{"formula": "Y2Ag2Ga", "sg": "Cmmm", "case": "constrained to the Y2Cu2Ga lattice", "xc": "r2SCAN meta-GGA", "avg. NN distance rNN [Å]": 2.710, "average distance from the Ag site to its 9 nearest neighbors [Å]": 2.863}
{"formula": "RuPtO4", "sg": "Cmmm", "xc": "SevenNet-0 (machine-learned potential)", "volume [Å^3/atom]": 11.1}
{"formula": "HfPtSe3Te", "sg": "P3m1", "xc": "rVV10", "density of electronic states g(E) within roughly 0.2 eV on either side of the Fermi level [states/eV per atom]": 0.173}
{"formula": "V2Pb", "sg": "I4/mmm", "xc": "PET-OMat-S (machine-learned potential)", "minimum optical phonon frequency ω_min at the Γ point (imaginary modes negative) [1/cm]": 135.0}
{"formula": "Pb2TiSiO6", "sg": "P4/mmm", "xc": "DFT (PBEsol)", "transverse wave speed cT in a polycrystalline solid [km/s]": 3.574, "Debye temperature from elastic constants [K]": 529.4}
{"formula": "RbIn2ClBr2", "sg": "I4/mmm", "xc": "HSE06 hybrid DFT", "theoretical direct gap Eg,dir [eV]": 2.546, "directionally averaged hole effective mass (harmonic mean) [m0]": 0.434, "Hill shear modulus [GPa]": 5.77, "aggregate Young's modulus Y (VRH) [GPa]": 15.42, "C11 [GPa]": 24.27, "C12 [GPa]": 16.44}
{"formula": "Sn2GeSi", "sg": "R3m", "xc": "DFT (PBEsol)", "remark": "without LO-TO splitting", "highest Γ-point phonon frequency [1/cm]": 361}
{"formula": "indium monoxide (InO)", "sg": "I4/mmm", "xc": "GAM", "volume [Å^3/atom]": 19.5}
{"formula": "MgCd2WO6", "sg": "R3", "case": "at 10 GPa", "xc": "HSE06 hybrid DFT", "theoretical band gap Eg [eV]": 4.16}
{"formula": "NbMoSeTe3", "sg": "P3m1", "case": "+3% biaxial strain in the (0001) plane", "xc": "HSE06 hybrid DFT", "theoretical band gap Eg [eV]": 0.00}
{"formula": "In5As2Sb3", "sg": "R3m", "xc": "MACE-MPA-0 (machine-learned potential)", "minimum optical phonon frequency ω_min at the Γ point (imaginary modes negative) [1/cm]": 25.92}
{"formula": "titanium dioxide (TiO2)", "sg": "Pna21", "case": "+1% uniaxial deformation along [010]", "xc": "DFT (PBEsol)", "strain energy [meV/atom]": 0.263, "uniaxial tensile stress (negative in compression) [GPa]": 0.358}
{"formula": "half-Heusler ZrCoAs", "case": "-1.2% (001) biaxial strain", "xc": "DFT (PBEsol)", "strain energy [meV/atom]": 5.006, "mean in-plane stress σ∥ (positive = tensile) [GPa]": -4.181}
{"formula": "Cs2Mg2Si2O7", "sg": "P-31m", "xc": "DFT (PBEsol)", "C33 [GPa]": 254.7, "C44 [GPa]": 51.72, "isotropic Poisson ratio (VRH)": 0.275, "isotropic aggregate VP [km/s]": 6.257, "transverse wave speed cT in a polycrystalline solid [km/s]": 3.485, "Debye temperature from elastic constants [K]": 493.8}
{"formula": "Ca2SnS3", "sg": "Immm", "xc": "DFT (PBEsol)", "mean electronic dielectric constant ε∞": 9.128, "n_avg (long-wavelength limit, mean over directions)": 3.021}
{"formula": "Ba3ZrSnPbO9", "sg": "P3m1", "xc": "DFT (PBEsol)", "Debye temperature from elastic constants [K]": 459.0}